Calculated properties

PBE predicts that the (010) surface of Ni2GeSi (Pmn21) (10.7 Å film) has a specific surface energy of 1.62 J/m^2. PBE gives the (001) surface plane of PdSeS (P2_1/c) (5.7 Å film) (remark: doubtful: it includes the strain energy of another functional's geometry) a specific surface energy of 0.55 J/m^2. MACE-MPA-0 (machine-learned potential) gives the (100) surface plane of Pd2GeSi (Pmn2_1) (7.0 Å film) a specific surface energy of 1.18 J/m^2. Measurements on KCl (Fm-3m) find a surface energy of 0.11 J/m² (298 K). PBE+D3(BJ)-ATM gives the (110) surface plane of rock-salt potassium chloride (Fm-3m) (20.3 Å film) a specific surface energy of 0.36 J/m^2. PBEsol predicts that the (100) surface plane of TiWO4 (titanium tungsten oxide) (I-4m2) (3.9 Å film) has a specific surface energy of 0.89 J/m^2. PET-OMat-S (machine-learned potential) gives the (010) surface plane of PtNiSi2 (platinum nickel silicide) (Pmc2_1) (17.6 Å film) a specific surface energy of 1.83 J/m^2. rev-vdW-DF2 predicts that the (010) surface plane of BaAg2TiS4 (barium silver titanium sulfide) (I222) (10.5 Å film) (remark: doubtful: it includes the strain energy of another functional's geometry) has a specific surface energy of 0.40 J/m^2. r2SCAN gives the (10-10) surface plane of δ-SnAu (P6_3/mmc) (3.8 Å film) (remark: doubtful: it includes the strain energy of another functional's geometry) a specific surface energy of 0.51 J/m^2.